Crystal  System  Functional  Remark  Result
Mo at the coincidence interface of Rh(111) with bcc Ta(110)  one solute atom per 0.75 nm², matched at 6:5 surface cells, rotated by 19.5°, Ta strained by -0.4% and -2.4%  RPBE  the same calculation in r2SCAN missed its lab check; an idealized interface, with no sites tried inside the Ta; the conductor would break within itself first  solute-induced change in the work of separation per solute atom in the Rice-Wang model, solute on the Rh side after fracture (negative = embrittling) -0.45 eV
Se segregated at the Σ9 (114)[1-10] symmetric tilt grain boundary in bcc Mo  one solute per 0.84 nm² of boundary area  RPBE  only its sign in r2SCAN was checked against measurements  ΔW_sep per solute atom (Rice-Wang), as-cleaved solute site, negative for embrittlement -2.66 eV
Ta substituting for Sc at the Σ3 (112)[1-10] symmetric tilt grain boundary in L12 Al3Sc  one solute atom per 1.64 nm²  RPBE  not checked against measurements; the cut leaves faces that lie above the crystal's plain ones  ΔW_sep per solute atom (Rice-Wang), as-cleaved solute site, negative for embrittlement 0.99 eV
Mg on the Si site at the (131) twin boundary in C54 TiSi₂  A = 0.73 nm² per solute, unit cell set with c > b > a  RPBE  not checked against measurements  Rice-Wang change in work of separation per solute atom, solute at its most stable site on either fracture surface (negative if embrittling) -0.91 eV
Rh (fcc) sigma-3 (111)[1-10] symmetric tilt grain boundary containing Mo  one solute per 0.75 nm² of boundary area  RPBE  only its sign in r2SCAN was checked against measurements  Rice-Wang change in work of separation per solute atom, solute at its most stable site on either fracture surface (negative if embrittling) -0.27 eV
MnP-type NiSi with Co substituted on Ni sites at the (011) twin boundary  one solute per 0.66 nm² of boundary area  r²SCAN  not checked against measurements  Rice-Wang change in work of separation per solute atom, solute at its most stable site on either fracture surface (negative if embrittling) 0.20 eV; change in ideal work of separation per area, solute in its most stable free-surface site on either side 0.05 J m⁻²; surface segregation energy from a substitutional site in bulk NiSi, solute at its most stable site on either fracture surface (negative if bound) 0.18 eV
Ti on Mo at the coincident-site interface of tetragonal MoSi₂ (110) and β Si₃N₄ (0001)  solute coverage 1 atom per 0.53 nm², 3:1 coincidence cell, 29.9° rotation, Si₃N₄ strained 3.1% and 2.8%  r²SCAN  this method missed its lab check; an idealized interface, with no sites tried inside the Si3N4; the fracture surfaces are metastable  solute-induced change in the work of separation per solute atom in the Rice-Wang model, solute on the MoSi₂ side after fracture (negative = embrittling) -0.37 eV; segregation-induced change in W_sep per unit area (solute staying on the MoSi₂ fracture surface) -0.11 J m⁻²
Ru segregated at the Σ7 (321)[-111] symmetric tilt grain boundary in fcc Cu  one solute per 0.96 nm² of boundary area  r²SCAN  only its sign was checked against measurements  Rice-Wang change in work of separation per solute atom, solute at its most stable site on either fracture surface (negative if embrittling) 0.11 eV; change in ideal work of separation per area, solute in its most stable free-surface site on either side 0.02 J m⁻²
Cl at the Σ5 (310)[001] symmetric tilt grain boundary in bcc W  one solute atom per 0.79 nm²  RPBE  only its sign in r2SCAN was checked against measurements  ΔW_sep per solute atom (Rice-Wang), as-cleaved solute site, negative for embrittlement -5.14 eV
Ge at the Σ5 symmetric tilt grain boundary on the (310) plane with [001] tilt axis in fcc Ir  one solute per 0.94 nm² of boundary area  r²SCAN  only its sign was checked against measurements  ΔW_sep per solute atom (Rice-Wang), as-cleaved solute site, negative for embrittlement -0.61 eV; change in work of separation per area, solute retained at the site exposed by cleavage -0.10 J m⁻²
aluminum substituted on an Ni site at the coincidence interface of Pnma NiSi(010) with Ta-terminated TaN(0001) in the WC structure  solute coverage 1 atom per 1.42 nm², 5:19 coincidence cell, 7.4° rotation, TaN strained 3.5% and -3%  GGA-PBEsol  the same calculation in r2SCAN missed its lab check; an idealized interface, with no sites tried inside the TaN; the conductor would break within itself first  solute-induced change in the work of separation per solute atom in the Rice-Wang model, solute on the TaN side after fracture (negative = embrittling) 0.51 eV
Cu at an Ir site of the metastable coincidence interface joining the (110) face of IrAl to the O-terminated (0001) face of α-quartz SiO₂  solute coverage 1 atom per 1.27 nm², 10:6 coincidence cell, 0° rotation, SiO₂ strained 1.4% and -0.6%  r²SCAN  this method missed its lab check; an idealized interface, with no sites tried inside the SiO2; the partner has distorted; the clean interface may be only metastable; the host has moments that may be an artifact; the conductor would break within itself first; the fracture surfaces are metastable; the bare oxygen-rich face may have a lower form  solute-induced change in the work of separation per solute atom in the Rice-Wang model, solute on the IrAl side after fracture (negative = embrittling) 0.18 eV; segregation-induced change in W_sep per unit area (solute staying on the IrAl fracture surface) 0.02 J m⁻²
Al-for-Mo substitution at the coincidence interface of TiN(001) on tetragonal MoSi₂(110)  solute coverage 1 atom per 1.06 nm², 6:12 coincidence cell, 1.7° rotation, TiN strained 2.7% and -3.8%  r²SCAN  this method missed its lab check; an idealized interface, with no sites tried inside the TiN; a lower, rearranged form isn't counted  solute-induced change in the work of separation per solute atom in the Rice-Wang model, solute on the TiN side after fracture (negative = embrittling) 1.15 eV; segregation-induced change in W_sep per unit area (solute staying on the TiN fracture surface) 0.17 J m⁻²
interfacial Li in the Cu(111)/N-TiN(111) coincidence interface (N-terminated TiN)  solute coverage 1 atom per 0.66 nm², 4:3 coincidence cell, 30° rotation, TiN strained -2.4% and -2.4%  r²SCAN  this method missed its lab check; an idealized interface, with no sites tried inside the TiN  solute-induced change in the work of separation per solute atom in the Rice-Wang model, solute on the Cu side after fracture (negative = embrittling) 0.32 eV; work of separation with solute minus that without, per area (solute on the Cu side of the fracture) 0.08 J m⁻²
silicon at the coincidence interface joining Ir(111) to bcc Ta(110)  one solute atom per 0.77 nm², with Ta strained 0.8% and -1.3% to fit a 6:5 surface-cell match at 19.5° rotation  r²SCAN  this method missed its lab check; an idealized interface, with no sites tried inside the Ta; the conductor would break within itself first  solute-induced change in the work of separation per solute atom in the Rice-Wang model, solute on the Ta side after fracture (negative = embrittling) -0.09 eV; work of separation with solute minus that without, per area (solute on the Ta side of the fracture) -0.02 J m⁻²
Mn at the CSL interface of Mo(110) with two graphene layers  solute density one per 1.12 nm², 16:22 coincidence cell, 6.2° rotation, graphene strained by -0.1% and -2.6%  RPBE+D4  the same calculation in r2SCAN missed its lab check; an idealized interface, with no sites tried inside the graphene; its dispersion energy is unsure; its electronic state is unsure  W_sep(with solute) − W_sep(clean) per solute atom (Rice-Wang, solute on the graphene fracture surface) 3.37 eV
W substituting for Sc at the coincidence interface of Al3Sc(111) with N-terminated WC-type TaN(0001)  one solute atom per 0.87 nm², matched at 1:4 surface cells, rotated by 0°, TaN strained by -1.6% and -1.6%  r²SCAN  this method missed its lab check; an idealized interface, with no sites tried inside the TaN; the conductor would break within itself first; the fracture surfaces are metastable  solute-induced change in the work of separation per solute atom in the Rice-Wang model, solute on the Al₃Sc side after fracture (negative = embrittling) -0.76 eV; segregation-induced change in W_sep per unit area (solute staying on the Al₃Sc fracture surface) -0.14 J m⁻²
F at the coincidence heterointerface formed by Ta-terminated trigonal Ta₂N(0001) and Cu(111)  solute coverage 1 atom per 0.72 nm², 13:9 coincidence cell, 13.9° rotation, Ta₂N strained -1.2% and -1.2%  RPBE  the same calculation in r2SCAN missed its lab check; an idealized interface, with no sites tried inside the Ta2N; the conductor would break within itself first  solute-induced change in the work of separation per solute atom in the Rice-Wang model, solute on the Ta₂N side after fracture (negative = embrittling) -2.55 eV
Ru at the Ta-terminated Cu(111)/B1-TaN(111) coincidence interface  solute coverage 1 atom per 0.72 nm², 13:9 coincidence cell, 13.9° rotation, TaN strained -2.3% and -2.3%  r²SCAN  this method missed its lab check; an idealized interface, with no sites tried inside the TaN; the partner has distorted; the conductor would break within itself first  solute-induced change in the work of separation per solute atom in the Rice-Wang model, solute on the TaN side after fracture (negative = embrittling) -0.40 eV; segregation-induced change in W_sep per unit area (solute staying on the TaN fracture surface) -0.09 J m⁻²
Ti_Si at the CoSi₂(111)/Ru(0001) coincidence interface (Si-terminated CoSi₂)  one solute atom per 0.86 nm², with Ru strained 2% and 2% to fit a 7:13 surface-cell match at 5.2° rotation  RPBE  the same calculation in r2SCAN missed its lab check; an idealized interface, with no sites tried inside the Ru; the conductor would break within itself first  solute-induced change in the work of separation per solute atom in the Rice-Wang model, solute on the Ru side after fracture (negative = embrittling) 1.87 eV
interstitial B at the coincidence heterointerface joining Al-terminated θ-phase CuAl₂(001) to N-terminated WC-structured TaN(0001)  solute coverage 1 atom per 1.08 nm², 3:15 coincidence cell, 15° rotation, TaN strained 0.1% and -3.7%  GGA-PBEsol  the same calculation in r2SCAN missed its lab check; an idealized interface, with no sites tried inside the TaN; may depend strongly on the coverage; the conductor would break within itself first; the fracture surfaces are metastable  solute-induced change in the work of separation per solute atom in the Rice-Wang model, solute on the CuAl₂ side after fracture (negative = embrittling) -0.09 eV
interfacial P replacing Sc in the CSL-matched Al₃Sc(111)/AlN(000-1) interface with N-terminated wurtzite AlN  solute coverage 1 atom per 1.16 nm², 4:13 coincidence cell, 13.9° rotation, AlN strained 3.2% and 3.2%  RPBE  the same calculation in r2SCAN missed its lab check; an idealized interface, with no sites tried inside the AlN; the conductor would break within itself first; the fracture surfaces are metastable  solute-induced change in the work of separation per solute atom in the Rice-Wang model, solute on the Al₃Sc side after fracture (negative = embrittling) -0.90 eV
Zn at the coincidence interface of Mo(110) with Ru(0001)  one solute atom per 1.05 nm², matched at 15:16 surface cells, rotated by 24.7°, Ru strained by 3% and 0.9%  RPBE  the same calculation in r2SCAN missed its lab check; an idealized interface, with no sites tried inside the Ru  solute-induced change in the work of separation per solute atom in the Rice-Wang model, solute on the Mo side after fracture (negative = embrittling) -0.59 eV
Mg incorporated on the Si sublattice where Si-terminated CoSi₂(111) meets β-Si₃N₄(0001) in a coincidence lattice  solute coverage 1 atom per 0.49 nm², 4:1 coincidence cell, 0° rotation, Si₃N₄ strained -1.2% and -1.2%  GGA-PBEsol  the same calculation in r2SCAN missed its lab check; an idealized interface, with no sites tried inside the Si3N4; depends on the coverage, as the cell is narrow; the fracture surfaces are metastable  solute-induced change in the work of separation per solute atom in the Rice-Wang model, solute on the CoSi₂ side after fracture (negative = embrittling) -0.54 eV
interstitial H at the coincidence interface of Si-terminated NiSi2(111) with N-terminated TiN(111)  one solute atom per 0.88 nm², matched at 7:12 surface cells, rotated by 10.9°, TiN strained by -2.8% and -2.8%  r²SCAN  this method missed its lab check; an idealized interface, with no sites tried inside the TiN; the conductor would break within itself first; the fracture surfaces are metastable  solute-induced change in the work of separation per solute atom in the Rice-Wang model, solute on the TiN side after fracture (negative = embrittling) -1.45 eV; segregation-induced change in W_sep per unit area (solute staying on the TiN fracture surface) -0.26 J m⁻²
Ni-site Mo at the Σ11 symmetric tilt grain boundary with (113) boundary plane and [1-10] tilt axis in fluorite NiSi₂  one solute per 0.72 nm² of boundary area  RPBE  not checked against measurements; the cut leaves faces that lie above the crystal's plain ones  Rice-Wang change in work of separation per solute atom, solute at its most stable site on either fracture surface (negative if embrittling) 0.53 eV
Co substituting for Al at the Σ5 (210)[001] symmetric tilt grain boundary in CsCl-type RuAl  one solute atom per 1.19 nm²  RPBE  not checked against measurements  Rice-Wang change in work of separation per solute atom, solute at its most stable site on either fracture surface (negative if embrittling) 0.07 eV
silver impurity at the (11-23)[1-100] symmetric tilt boundary in hexagonal close-packed ruthenium  one solute per 0.83 nm² of boundary area  r²SCAN  only its sign was checked against measurements; the host has moments that may be an artifact  Rice-Wang change in work of separation per solute atom, solute at its most stable site on either fracture surface (negative if embrittling) -1.35 eV; change in ideal work of separation per area, solute in its most stable free-surface site on either side -0.26 J m⁻²
Zn at the coincidence interface of Rh(111) with Si-terminated 3C-SiC(111)  one solute atom per 0.75 nm², matched at 4:3 surface cells, rotated by 30°, SiC strained by 0.7% and 0.7%  r²SCAN  this method missed its lab check; an idealized interface, with no sites tried inside the SiC; the conductor would break within itself first  solute-induced change in the work of separation per solute atom in the Rice-Wang model, solute on the Rh side after fracture (negative = embrittling) -0.40 eV; work of separation with solute minus that without, per area (solute on the Rh side of the fracture) -0.09 J m⁻²
Ti substituting for Si at the (211) twin boundary in C11b MoSi₂  one solute per 0.85 nm² of boundary area  GGA-PBEsol  not checked against measurements  Rice-Wang change in work of separation per solute atom, solute at its most stable site on either fracture surface (negative if embrittling) 0.91 eV
Ru on the Al sublattice at the Σ7 (321)[-111] symmetric tilt GB of CsCl-ordered NiAl  one solute per 0.92 nm² of boundary area  GGA-PBEsol  not checked against measurements  Rice-Wang change in work of separation per solute atom, solute at its most stable site on either fracture surface (negative if embrittling) 0.35 eV
interstitial O at the coincidence interface of RhAl(110) with O-terminated α-quartz SiO2(0001)  one solute atom per 1.25 nm², matched at 10:6 surface cells, rotated by 0°, SiO2 strained by 0.9% and -1.1%  RPBE  the same calculation in r2SCAN missed its lab check; an idealized interface, with no sites tried inside the SiO2; the partner has distorted; the conductor would break within itself first; the fracture surfaces are metastable; the bare oxygen-rich face may have a lower form  solute-induced change in the work of separation per solute atom in the Rice-Wang model, solute on the RhAl side after fracture (negative = embrittling) -2.00 eV